Computed values

Calculations on arsenic at the germanium position in orthorhombic Co₃Ga₂Ge (Cmmm, no. 65) (on 1 of 4 sublattice sites) with LDA yield a density of states within about 0.4 eV of the Fermi energy of 0.684 states/eV per atom, a spin polarization P close to the Fermi level of 2.58 %, a net magnetic moment of the simulation cell (spin only) of 5.693 Bohr magnetons and a largest local spin magnetic moment μ_spin of 0.497 Bohr magnetons. Calculations on Ta4C2SiGe (P-6m2) with r2SCAN yield a density of states within about 0.4 eV of the Fermi energy of 0.319 states/eV per atom. With PBEsol, we obtain for the neutral selenium vacancy (3-fold site) in orthorhombic BaCu₄Se₃ (Cmcm, no. 63) (32-atom simulation cell) a density of states within about 0.4 eV of the Fermi energy of 0.079 states/eV per atom. Calculations on rhombohedral RuPdSi₄ (R3̄m, no. 166) with r2SCAN yield a density of states within about 0.4 eV of the Fermi energy of 0.354 states/eV per atom.